Task: estimate the rVV10 result for trigonal ZrPtSe2Te2 [#156] ([11-20] axis strained uniaxially by +1.5%) (remark: without LO-TO splitting).
Answer: top optical phonon 220 cm-1